DFT results

Formula	Space group	System	Functional	Remark	Result	experimental value
ordered FeAl1.5Ga0.5	C2, #5	-0.5% (001) biaxial strain	hybrid DFT (HSE06)	-	calculated minimum direct energy gap 1.144 eV; energy difference ΔE with respect to the unstrained lattice 0.675 meV per atom; average in-plane stress (tensile positive) -1.756 GPa	-
ordered Cd0.5Hg0.5Se0.5S0.5	Cc, #9	-	hybrid DFT (HSE06)	-	m_h* (harmonic average over directions) 0.216 m_e; CdHgSe2–CdHgS2 mixing energy (I-42d endmembers as reference) 3.208 meV per atom	-
barium aluminum niobium oxide Ba2AlNbO6	Fm-3m, #225	uniaxial strain ε = -2.4% along [111]	HSE06+BSE	-	ground-state direct-exciton binding energy 0.673 eV; refractive index n at 589 nm with electron-hole interaction 2.261	-
intermetallic RhIn2	I4/mcm, #140	-	MACE-MPA-0 (machine-learned potential)	-	C44 39.07 GPa; Poisson's ratio (Voigt–Reuss–Hill average) 0.264; v_L (polycrystal) 3.760 km s⁻¹; polycrystalline transverse sound velocity 2.128 km s⁻¹; Debye temperature from elastic wave velocities 256.6 K	-
barium nickel oxide Ba3NiO4	R-3c, #167	uniaxial strain ε = +2.4% along [11-20]	DFT-PBEsol	-	average volume per atom 18 Å^3/atom	-
MgCd2Zn3O6	R3	-	PET-OMat-S (machine-learned potential)	without LO-TO splitting	highest-frequency Γ mode without LO–TO splitting 544 cm-1	-
LuScTi4Co6	I4/mmm	-	rVV10	-	density of states within about 0.4 eV of the Fermi energy 0.861 states/eV per atom; spin polarization near the Fermi level 16.30 %; highest spin magnetic moment among all atomic sites 0.855 Bohr magnetons	-
MoSeTe	R3m, #160	-1.5% (0001) biaxial strain	vdW-DF-cx	-	average volume per atom 22 Å^3/atom	-
zirconium titanium nickel silicide ZrTiNiSi3	Amm2, #38	-	hybrid DFT (HSE06)	-	lowest q = 0 optical phonon frequency ν_opt (minus sign if imaginary) 56.33 cm-1	-
ordered In0.5Ga0.5S0.5Se0.5	C2/m, #12	-	SCAN+rVV10	doubtful: it includes the strain energy of another functional's geometry	formation energy from the elements -0.6 eV/atom	-
Sr2SnTe3Se	Ama2	-	GW (G₀W₀@r2SCAN)	-	calculated minimum direct energy gap 2.490 eV	-
ordered Rb0.5K0.5CaP	P4mm, #99	-	TPSSh	-	average volume per atom 33 Å^3/atom	-
ordered Na0.5Li0.5BeP	P-3m1, #164	-	hybrid DFT (HSE06)	-	average volume per atom 15 Å^3/atom	-
Rh3Cu6InSn2	C2/m	+1.5% shear strain between [010] and [100]	PET-OMat-S (machine-learned potential)	-	lowest q = 0 optical phonon frequency ν_opt (minus sign if imaginary) 62.13 cm-1	-
wurtz-stannite Ag2CdSiS4	-	-	PET-OMat-S (machine-learned potential)	-	formation energy from the elements -0.5 eV/atom	-
YCuOSe	P4/nmm, #129	under 5 GPa pressure	hybrid DFT (HSE06)	-	calculated band gap 2.7 eV	YCuOSe (P4/nmm) at ambient pressure: optical gap = 2.58 eV (polycrystal, bulk)